{"formula": "Al(EtCp)I adsorbed on Al/Ir-terminated IrAl(110)", "xc": "rev-vdW-DF2", "remark": "some starts fell apart, so it may be short-lived", "Al-I bond length within the adsorbate [Å]": 2.53}
{"formula": "perovskite SrTiO3 with 4 Sr replaced by Ca in a supercell of 8 formula units", "case": "one quasi-random cell, (001) film at -2% biaxial strain, space group P42mc, pseudocubic axes a ≤ b, single domain at 0 K and fixed strain", "xc": "DFT (LDA)", "remark": "the same calculation in r2SCAN+rVV10 missed its lab check; the perovskite cell's tilts and polarity may come from its cation order; for one orientation of the dopants; the cell is polar, so this may be a frozen ferroelectric's response; omits the quantum motion that keeps real SrTiO3 non-polar", "mean static permittivity": 56.3, "static permittivity normal to the film": 37.8, "static permittivity along a": 65.6, "static permittivity along b": 65.6, "static permittivity along c": 37.8}
{"formula": "reduced-density amorphous InGaZnO4 (ρ = 5.24 g cm⁻³)", "case": "O atom (of a hydroxyl; neighbours In at 2.14 Å (which has 6 O), In at 2.17 Å (5 O); H at 0.967 Å; 0.97 Å from the defect) at interstitial H (charge +1; as a hydroxyl; nearest metals In at 2.6 Å, In at 2.7 Å, Ga at 3.0 Å, Ga at 3.1 Å and Zn at 3.1 Å)", "xc": "LAK with a full core hole on r2SCAN geometries", "remark": "such values missed their lab check; a learned potential made the glass", "shift of the onset of the O K-edge absorption (relative to the same atom without the defect) [eV]": 1.68, "shift of the centroid of the O K-edge absorption (relative to the same atom without the defect) [eV]": 0.66}
{"formula": "the reaction SiI3CH3* → CH3* + SiI3* on Si-terminated Mo3Si(110)", "xc": "harmonic transition-state theory on optB88-vdW//rev-vdW-DF2", "remark": "the same calculation in rev-vdW-DF2 missed its lab check on barriers", "log10 of the forward rate constant in s⁻¹ (200 °C)": -4.0, "log10 of the forward rate constant in s⁻¹ (300 °C)": -1.0, "log10 of the forward rate constant in s⁻¹ (400 °C)": 1.1, "log10 of the backward rate constant in s⁻¹ (300 °C, per site at unit coverages)": -2.6, "log10 of the reaction probability per collision from the gas (300 °C)": -0.2}
{"formula": "Si2ON2", "sg": "Cmc21", "case": "Bi on Si's site", "xc": "hybrid DFT (HSE06)", "remark": "spin-orbit coupling matters here, and is left out; the host's gap may be too narrow; this method missed its lab check", "transition level above valence band (-3/-4) [eV]": 5.75, "transition level below conduction band (-3/-4) [eV]": 0.84}
{"formula": "H-terminated Si(100)-(2×1), one H per dimer atom, with 0.8 HCl per nm² adsorbed", "case": "1.18 nm² cell", "xc": "r2SCAN+rVV10", "remark": "a rebuilt layer, which a real surface needn't reach; from a provisional projection", "mean H-Si ICOHP (added H bonded to 1 Si) [eV]": -6.01, "mean H-Si bond order ICOBI (added H bonded to 1 Si)": 0.94}
{"formula": "amorphous SiO2 surface with 2.1 trimethylsiloxy and 2.1 OH groups per nm²", "case": "band of the antisymmetric Si-O stretch of O bonded to two Si (the highest in wavenumber of 3 such; one mode per cell), 1.5 nm² cell", "xc": "rev-vdW-DF2", "remark": "not checked against measurements; one small patch, and a learned potential made the glass", "infrared intensity (per cell, field normal to the surface) [km/mol]": 300}
{"formula": "OH-terminated 4H-SiC(0001) (one OH per surface Si atom)", "case": "etch step (*C)3Si(OH) + HBr(g) → (*C)3SiBr + H2O(g) (HBr replacing OH), 0.98 nm² cell", "xc": "HSE06-D3(BJ)//r2SCAN+rVV10", "remark": "on the hexagonally stacked one of this polytype's two terraces", "calculated gap of the thin slab with its surface states (before the step) [eV]": 3.38, "highest occupied level of the slab (before the step, relative to vacuum) [eV]": -6.29, "lowest unoccupied level of the slab (before the step, relative to vacuum) [eV]": -2.91, "calculated gap of the thin slab with its surface states (after the step, with any gaseous product gone) [eV]": 3.37, "highest occupied level of the slab (after the step, with any gaseous product gone, relative to vacuum) [eV]": -6.46, "lowest unoccupied level of the slab (after the step, with any gaseous product gone, relative to vacuum) [eV]": -3.09}
{"formula": "hydroxylated (-111) face of monoclinic-phase ZrO2 bearing 4.5 bridging OH groups per square nanometer", "case": "C atom (in C4H9S; bonded to 2 H and 2 C; one of 2 alike) of reacted BuSH (split into C4H9S (on Zr) and H (on O)), coverage 0.75 per nm²", "xc": "r2SCAN ΔSCF on r2SCAN+rVV10 geometries", "remark": "not checked against measurements; other products may be lower", "core-level C 1s binding-energy shift (relative to C bonded to 2 H and 2 C in gaseous BuSH, 1.52 and 1.53 Å from its heavy neighbours) [eV]": -1.49, "initial-state part of the C 1s shift (relative to C bonded to 2 H and 2 C in gaseous BuSH, 1.52 and 1.53 Å from its heavy neighbours) [eV]": -0.28, "final-state (screening) part of the C 1s shift (relative to C bonded to 2 H and 2 C in gaseous BuSH, 1.52 and 1.53 Å from its heavy neighbours) [eV]": -1.21}
{"formula": "gaseous H2Se", "case": "name: hydrogen selenide", "xc": "PBE0-D3(BJ)//ωB97X-D3(BJ)", "remark": "not checked against measurements", "adiabatic ionization energy [eV]": 9.73}
{"formula": "zinc-blende gallium arsenide", "case": "Ru_Ga defect, net spin 1 μB at charge 0 and 2 μB at charge -1", "xc": "r2SCAN + one-dimensional multiphonon theory with HSE06 coupling", "remark": "the spin is unsure; depends on where the coupling is taken; such values missed their lab check badly, and real capture can be far faster", "direct multiphonon capture cross-section at 300 K (electron capture at charge 0) [cm²]": 5.1e-20}
{"formula": "bare TiN(100)", "case": "MoCl5 adsorbed on a full inhibitor layer of HCOOH (bound by HCOOH → CHO2* + ½ H2; 5.6 per nm²), less one molecule per cell,, 1.78 nm² cell", "xc": "r2SCAN+rVV10", "shortest distance from the molecule's Cl to the surface's Ti [Å]": 2.43, "height of the precursor's Mo above the undisturbed layer's top heavy atom [Å]": 1.6, "net Bader charge of the adsorbed molecule [e]": -1.19}
{"formula": "reaction Pt(MeCp)(CH2)(CH3)2* → Pt(MeCp)(CH3)2* + CH2* on Pt(111)", "xc": "r2SCAN+rVV10//rev-vdW-DF2", "remark": "the same calculation in rev-vdW-DF2 missed its lab check", "activation barrier from the adsorbed reactant [eV]": 0.20}
{"formula": "wurtzite-phase GaN", "case": "(0001) film at +1% biaxial strain", "xc": "DFT (PBEsol)", "remark": "not checked against measurements", "electromechanical coupling kt² [%]": 2.0}
{"formula": "gaseous WFCl4⁻", "case": "triplet, anion of: tetrachlorofluorotungsten", "xc": "ωB97X-D3(BJ)", "W-F distance [Å]": 1.876, "shortest W-Cl distance (center to ligand) [Å]": 2.286, "longest W-Cl distance (center to ligand) [Å]": 2.393, "smallest Cl-W-Cl angle [degrees]": 91, "largest Cl-W-Cl angle [degrees]": 176, "smallest Cl-W-F angle [degrees]": 88}
{"formula": "calcium disilicide", "sg": "#166", "case": "Si_Ca defect", "xc": "PBEsol + dilute-defect thermodynamics", "remark": "not checked against measurements", "effective (Arrhenius) formation energy at 300 °C (stoichiometric crystal) [eV]": 1.27, "effective (Arrhenius) formation energy at 300 °C (0.2 at.% excess Ca) [eV]": 4.49, "effective (Arrhenius) formation energy at 300 °C (0.2 at.% excess Si) [eV]": 0.00}